Within RPBE//r²SCAN+rVV10, the reaction Sn(hfac)2* + F* + Hhfac(g) → Sn(hfac)3* + HF(g) at a top Sn atom (originally bonded to 5 O and 1 F) on fluorinated (110) surface of rutile SnO₂ bearing 9.3 F atoms per nm² (1.29 nm² cell) (remark: not checked against measurements; a state may be metastable; crowded by its periodic images; sensitive to the slab's thickness) is found to have an energy change on ligand uptake of 1.36 eV.
Within transition-state theory on PBE0-D3(BJ), the gas-phase reaction AlHMe2 + NH3 → AlHMe(NH2) + CH4 (remark: not checked against measurements; the barrier from the reactants' complex may be much higher) is found to have a log10 of the rate per molecule in s⁻¹ at a co-reactant partial pressure of 100 Pa and 200 °C of 1.8, a log10 of the rate per molecule in s⁻¹ at a co-reactant partial pressure of 100 Pa and 300 °C of 1.9 and a log10 of the rate per molecule in s⁻¹ at a co-reactant partial pressure of 100 Pa and 400 °C of 2.1.
An O atom (bonded to 1 In, 1 Ga and 1 Zn; 3.30 Å from the defect) at interstitial H (charge +1; as a hydroxyl; nearest metals Zn at 2.3 Å, In at 2.5 Å, Zn at 2.6 Å, In at 2.7 Å and Zn at 3.2 Å) in a-InGaZnO (In:Ga:Zn = 1:1:2) was studied in r²SCAN (remark: not checked against measurements; a learned potential made the glass; without the cell's charged background, about 0.2 eV higher per unit of positive charge; with the core hole its sign may differ), where its O 1s binding energy shift without final-state effects, relative to the O average in the defect-free film equals -0.24 eV and its O 1s BE shift (initial state only, same atom, defective minus pristine) equals 0.13 eV.
Within optB88-vdW//r²SCAN+rVV10, bis(ethylcyclopentadienyl)ruthenium adsorbed on a full inhibitor layer of acetylacetone (enol) (bound by Hacac + OH* → C5H7O2* + H2O; 3.1 per nm²), less one molecule per cell, on amorphous Ta₂O₅ with 4.7 OH per 100 Å² of surface (1.27 nm² cell) (remark: not checked against measurements; one patch of a glass that a learned potential made; the slab has a lower form) is found to have an adsorption energy for molecular (undissociated) adsorption, negative if favorable of -1.37 eV.